First-principles data

detailed balance with unit sticking on rev-vdW-DF2 predicts that CH$_3$CHCH$_2$/Ru(10-11) (remark: this method missed its lab check on binding energies) has a log₁₀ of the desorption rate coefficient in s⁻¹ at 200 °C of 0.1, a log₁₀ of the desorption rate coefficient in s⁻¹ at 300 °C of 3.1 and a log₁₀ of the desorption rate coefficient in s⁻¹ at 400 °C of 5.2.
detailed balance with unit sticking on r2SCAN+rVV10//rev-vdW-DF2 predicts that AlCpI2 adsorbed on Al/Rh-terminated RhAl(110) (remark: the same calculation in rev-vdW-DF2 missed its lab check on binding energies; some starts fell apart, so it may be short-lived) has a log₁₀ of the desorption rate coefficient in s⁻¹ at 200 °C of -17.6, a log₁₀ of the desorption rate coefficient in s⁻¹ at 300 °C of -11.2 and a log₁₀ of the desorption rate coefficient in s⁻¹ at 400 °C of -6.7.
detailed balance with unit sticking on rev-vdW-DF2 gives MoOCl$_3$/t-MoSi$_2$(112) (Si-terminated) (remark: this method missed its lab check on binding energies; some starts fell apart, so it may be short-lived) a log₁₀ of the desorption rate coefficient in s⁻¹ at 200 °C of -13.4, a log₁₀ of the desorption rate coefficient in s⁻¹ at 300 °C of -7.7 and a log₁₀ of the desorption rate coefficient in s⁻¹ at 400 °C of -3.8.
detailed balance with unit sticking on rev-vdW-DF2 predicts that a cyclo[C(CH$_2$CH$_3$)(SiI$_3$)CHCHCHCH] adsorbate on CsCl-type RuSi(110), Ru/Si-terminated (remark: this method missed its lab check on binding energies) has a log₁₀ of the desorption rate coefficient in s⁻¹ at 200 °C of 3.9, a log₁₀ of the desorption rate coefficient in s⁻¹ at 300 °C of 6.4 and a log₁₀ of the desorption rate coefficient in s⁻¹ at 400 °C of 8.1.
detailed balance with unit sticking on optB88-vdW//rev-vdW-DF2 gives AlClF$_2$/NiAl(110) with mixed Al/Ni termination (remark: the same calculation in rev-vdW-DF2 missed its lab check on binding energies) a log₁₀ of the desorption rate coefficient in s⁻¹ at 200 °C of -3.0, a log₁₀ of the desorption rate coefficient in s⁻¹ at 300 °C of 0.5 and a log₁₀ of the desorption rate coefficient in s⁻¹ at 400 °C of 2.9.
detailed balance with unit sticking on optB88-vdW//rev-vdW-DF2 predicts that SiCl$_3$F/NiSi(111) with mixed Ni/Si termination (remark: the same calculation in rev-vdW-DF2 missed its lab check on binding energies) has a log₁₀ of the desorption rate coefficient in s⁻¹ at 200 °C of 11.4, a log₁₀ of the desorption rate coefficient in s⁻¹ at 300 °C of 12.1 and a log₁₀ of the desorption rate coefficient in s⁻¹ at 400 °C of 12.6.
detailed balance with unit sticking on r2SCAN+rVV10//rev-vdW-DF2 predicts that SiCl$_2$(CH$_3$)$_2$/W(110) (remark: the same calculation in rev-vdW-DF2 missed its lab check on binding energies) has a log₁₀ of the desorption rate coefficient in s⁻¹ at 200 °C of 8.0, a log₁₀ of the desorption rate coefficient in s⁻¹ at 300 °C of 9.4 and a log₁₀ of the desorption rate coefficient in s⁻¹ at 400 °C of 10.3.
detailed balance with unit sticking on rev-vdW-DF2 gives Al(C$_2$H$_5$)F$_2$/CoAl(110) with mixed Al/Co termination (remark: this method missed its lab check on binding energies) a log₁₀ of the desorption rate coefficient in s⁻¹ at 200 °C of -0.1, a log₁₀ of the desorption rate coefficient in s⁻¹ at 300 °C of 3.0 and a log₁₀ of the desorption rate coefficient in s⁻¹ at 400 °C of 5.2.
detailed balance with unit sticking on rev-vdW-DF2 predicts that AlBr$_2$I adsorbed on the Al-terminated Al$_3$Ta(110) surface (remark: this method missed its lab check on binding energies) has a log₁₀ of the desorption rate coefficient in s⁻¹ at 200 °C of -8.7, a log₁₀ of the desorption rate coefficient in s⁻¹ at 300 °C of -4.2 and a log₁₀ of the desorption rate coefficient in s⁻¹ at 400 °C of -1.1.
detailed balance with unit sticking on r2SCAN+rVV10//rev-vdW-DF2 gives SiF$_2$/Mo(111) (remark: the same calculation in rev-vdW-DF2 missed its lab check on binding energies) a log₁₀ of the desorption rate coefficient in s⁻¹ at 200 °C of -20.8, a log₁₀ of the desorption rate coefficient in s⁻¹ at 300 °C of -14.3 and a log₁₀ of the desorption rate coefficient in s⁻¹ at 400 °C of -9.7.
detailed balance with unit sticking on rev-vdW-DF2 gives PF3 adsorbed on Al/Ir-terminated IrAl(110) (remark: this method missed its lab check on binding energies) a log₁₀ of the desorption rate coefficient in s⁻¹ at 200 °C of -3.3, a log₁₀ of the desorption rate coefficient in s⁻¹ at 300 °C of 0.1 and a log₁₀ of the desorption rate coefficient in s⁻¹ at 400 °C of 2.5.
detailed balance with unit sticking on r2SCAN+rVV10//rev-vdW-DF2 predicts that SiF$_2$ adsorbed on the Si-terminated NbSi$_2$(10-12) surface (remark: the same calculation in rev-vdW-DF2 missed its lab check on binding energies) has a log₁₀ of the desorption rate coefficient in s⁻¹ at 200 °C of -5.5, a log₁₀ of the desorption rate coefficient in s⁻¹ at 300 °C of -1.7 and a log₁₀ of the desorption rate coefficient in s⁻¹ at 400 °C of 0.9.
detailed balance with unit sticking on optB88-vdW//rev-vdW-DF2 gives [AlBr(CH$_3$CH(CH$_2$)CH$_3$)2] adsorbed on Al$_3$Ti(110) terminated by a layer of Al atoms (remark: the same calculation in rev-vdW-DF2 missed its lab check on binding energies; some starts fell apart, so it may be short-lived) a log₁₀ of the desorption rate coefficient in s⁻¹ at 200 °C of 4.3, a log₁₀ of the desorption rate coefficient in s⁻¹ at 300 °C of 6.8 and a log₁₀ of the desorption rate coefficient in s⁻¹ at 400 °C of 8.6.
detailed balance with unit sticking on r2SCAN+rVV10//rev-vdW-DF2 predicts that BH2N(C(CH3)(NCH3))(CH3) adsorbed on Ni(111) (remark: the same calculation in rev-vdW-DF2 missed its lab check on binding energies) has a log₁₀ of the desorption rate coefficient in s⁻¹ at 200 °C of -10.1, a log₁₀ of the desorption rate coefficient in s⁻¹ at 300 °C of -4.9 and a log₁₀ of the desorption rate coefficient in s⁻¹ at 400 °C of -1.2.
detailed balance with unit sticking on r2SCAN+rVV10//rev-vdW-DF2 predicts that CH$_3$CH$_2$NHCH$_3$/Rh(111) (remark: the same calculation in rev-vdW-DF2 missed its lab check on binding energies; the slab's lower magnetic state isn't used) has a log₁₀ of the desorption rate coefficient in s⁻¹ at 200 °C of 0.5, a log₁₀ of the desorption rate coefficient in s⁻¹ at 300 °C of 3.4 and a log₁₀ of the desorption rate coefficient in s⁻¹ at 400 °C of 5.4.
detailed balance with unit sticking on rev-vdW-DF2 gives CH$_3$CHNCH$_3$/Al$_3$Sc(111) with mixed Al/Sc termination (remark: this method missed its lab check on binding energies) a log₁₀ of the desorption rate coefficient in s⁻¹ at 200 °C of -0.1, a log₁₀ of the desorption rate coefficient in s⁻¹ at 300 °C of 3.0 and a log₁₀ of the desorption rate coefficient in s⁻¹ at 400 °C of 5.2.
detailed balance with unit sticking on rev-vdW-DF2 predicts that SiHCl$_3$ adsorbed on the Si-terminated CoSi$_2$(111) surface (remark: this method missed its lab check on binding energies) has a log₁₀ of the desorption rate coefficient in s⁻¹ at 200 °C of 12.4, a log₁₀ of the desorption rate coefficient in s⁻¹ at 300 °C of 12.9 and a log₁₀ of the desorption rate coefficient in s⁻¹ at 400 °C of 13.2.
detailed balance with unit sticking on r2SCAN+rVV10//rev-vdW-DF2 gives adsorbed SiFI3 on the Si-terminated (011) facet of IrSi (axes chosen so that b < a < c) (remark: the same calculation in rev-vdW-DF2 missed its lab check on binding energies; some starts fell apart, so it may be short-lived) a log₁₀ of the desorption rate coefficient in s⁻¹ at 200 °C of 8.2, a log₁₀ of the desorption rate coefficient in s⁻¹ at 300 °C of 9.7 and a log₁₀ of the desorption rate coefficient in s⁻¹ at 400 °C of 10.7.
detailed balance with unit sticking on r2SCAN+rVV10//rev-vdW-DF2 gives SiCl4 adsorbed on Ni-terminated δ-Ni2Si(100) (axes b < a < c) (remark: the same calculation in rev-vdW-DF2 missed its lab check on binding energies) a log₁₀ of the desorption rate coefficient in s⁻¹ at 200 °C of 4.7, a log₁₀ of the desorption rate coefficient in s⁻¹ at 300 °C of 6.6 and a log₁₀ of the desorption rate coefficient in s⁻¹ at 400 °C of 8.0.
detailed balance with unit sticking on RPBE//rev-vdW-DF2 gives PF3 adsorbed on Ir(111) (remark: the same calculation in rev-vdW-DF2 missed its lab check on binding energies) a log₁₀ of the desorption rate coefficient in s⁻¹ at 200 °C of 3.6, a log₁₀ of the desorption rate coefficient in s⁻¹ at 300 °C of 5.8 and a log₁₀ of the desorption rate coefficient in s⁻¹ at 400 °C of 7.4.
detailed balance with unit sticking on rev-vdW-DF2 predicts that CH$_3$F adsorbed on Si-terminated PtSi(011) (axes b < a < c) (remark: this method missed its lab check on binding energies) has a log₁₀ of the desorption rate coefficient in s⁻¹ at 200 °C of 12.1, a log₁₀ of the desorption rate coefficient in s⁻¹ at 300 °C of 12.3 and a log₁₀ of the desorption rate coefficient in s⁻¹ at 400 °C of 12.4.
detailed balance with unit sticking on optB88-vdW//rev-vdW-DF2 gives HN(CH3)2 adsorbed on Al-terminated θ-CuAl2(001) (remark: the same calculation in rev-vdW-DF2 missed its lab check on binding energies) a log₁₀ of the desorption rate coefficient in s⁻¹ at 200 °C of 4.6, a log₁₀ of the desorption rate coefficient in s⁻¹ at 300 °C of 6.7 and a log₁₀ of the desorption rate coefficient in s⁻¹ at 400 °C of 8.1.
detailed balance with unit sticking on r2SCAN+rVV10//rev-vdW-DF2 predicts that NH$_3$ adsorbed on the Si-terminated TiSi(210) surface (b < c < a) (remark: the same calculation in rev-vdW-DF2 missed its lab check on binding energies) has a log₁₀ of the desorption rate coefficient in s⁻¹ at 200 °C of 2.5, a log₁₀ of the desorption rate coefficient in s⁻¹ at 300 °C of 4.7 and a log₁₀ of the desorption rate coefficient in s⁻¹ at 400 °C of 6.2.
detailed balance with unit sticking on optB88-vdW//rev-vdW-DF2 predicts that cyclo[CH(SiH$_3$)CHCHCHCH]/Mo$_3$Si(110) adsorption system (Si-terminated surface) (remark: the same calculation in rev-vdW-DF2 missed its lab check on binding energies) has a log₁₀ of the desorption rate coefficient in s⁻¹ at 200 °C of -0.3, a log₁₀ of the desorption rate coefficient in s⁻¹ at 300 °C of 3.1 and a log₁₀ of the desorption rate coefficient in s⁻¹ at 400 °C of 5.5.
detailed balance with unit sticking on optB88-vdW//rev-vdW-DF2 gives HCN adsorbed on Al-terminated γ-TiAl(110) (remark: the same calculation in rev-vdW-DF2 missed its lab check on binding energies) a log₁₀ of the desorption rate coefficient in s⁻¹ at 200 °C of -9.4, a log₁₀ of the desorption rate coefficient in s⁻¹ at 300 °C of -4.8 and a log₁₀ of the desorption rate coefficient in s⁻¹ at 400 °C of -1.6.
detailed balance with unit sticking on rev-vdW-DF2 predicts that cyclo[C(CH$_2$CH$_3$)CH$_2$CH$_2$CH$_2$CH]/NiSi$_2$(111) adsorption system (Si-terminated surface) (remark: this method missed its lab check on binding energies) has a log₁₀ of the desorption rate coefficient in s⁻¹ at 200 °C of 7.5, a log₁₀ of the desorption rate coefficient in s⁻¹ at 300 °C of 9.5 and a log₁₀ of the desorption rate coefficient in s⁻¹ at 400 °C of 10.8.
detailed balance with unit sticking on r2SCAN+rVV10//rev-vdW-DF2 predicts that Si3H8 adsorbed on Si-terminated C54-TiSi2(111) (remark: the same calculation in rev-vdW-DF2 missed its lab check on binding energies; some starts fell apart, so it may be short-lived) has a log₁₀ of the desorption rate coefficient in s⁻¹ at 200 °C of 9.5, a log₁₀ of the desorption rate coefficient in s⁻¹ at 300 °C of 11.0 and a log₁₀ of the desorption rate coefficient in s⁻¹ at 400 °C of 12.0.
detailed balance with unit sticking on rev-vdW-DF2 predicts that AlH2(Me-amd) adsorbed on Al-terminated RuAl(100) (Me-amd: N,N'-dimethylacetamidinate) (remark: this method missed its lab check on binding energies) has a log₁₀ of the desorption rate coefficient in s⁻¹ at 200 °C of -5.5, a log₁₀ of the desorption rate coefficient in s⁻¹ at 300 °C of -1.1 and a log₁₀ of the desorption rate coefficient in s⁻¹ at 400 °C of 2.0.